{"formula": "AlIn₄P₂Sb₃(010)", "sg": "Imm2", "case": "8.8 Å slab", "xc": "HISS+SOC", "ionization potential [eV]": 5.0}
{"formula": "NiY₂F₈(110)", "sg": "C2/m", "case": "5.5 Å slab", "xc": "r2SCAN+rVV10", "ionization potential [eV]": 5.4}
{"formula": "Ti₂TeSe₆", "sg": "C2/m", "case": "2D form, 3L", "xc": "r2SCAN+D3(BJ)", "ionization potential [eV]": 5.5}
{"formula": "TlHgCl", "case": "(100)-oriented film, ~9 Å thick, indexed on the ordered crystal's axes, outermost Cl replaced by I", "xc": "LDA", "ionization potential [eV]": 5.4}
{"formula": "Ag₂SiTe₃(010)", "sg": "P2₁/c", "case": "3.6 Å slab", "xc": "PBEsol", "ionization potential [eV]": 5.3}
{"formula": "SiSn(001)", "sg": "I2₁3", "case": "H-terminated 3.6 Å slab", "xc": "PBEsol", "ionization potential [eV]": 4.5}
{"formula": "Pt₃Zr₂Se₁₀", "sg": "C2/m", "case": "2D form, 2L", "xc": "r2SCAN+rVV10", "ionization potential [eV]": 5.6}
{"formula": "PbB2Se4", "sg": "I422", "case": "(100) surface, 3.7 Å film", "xc": "PBEsol", "ionization potential [eV]": 5.2}
{"formula": "Pb₄S₃Se(001)", "sg": "P2₁/m", "case": "11.9 Å slab", "xc": "PBEsol", "ionization potential [eV]": 4.4}
{"formula": "WRh₂O₆(001)", "sg": "P4₂/mnm", "case": "4.5 Å slab", "xc": "HSE06", "remark": "doubtful: this k-mesh is coarse for a metal", "ionization potential [eV]": 5.7}
{"formula": "AuCuRb₂Cl₆(100)", "sg": "I4/mmm", "case": "3.5 Å slab", "xc": "PBEsol", "ionization potential [eV]": 5.3}
{"formula": "MgHgI2", "case": "(11-20) film, about 8 Å thick (on the ordered crystal's own axes), with Br for the outermost I", "xc": "rMS-RPBEl", "ionization potential [eV]": 5.1}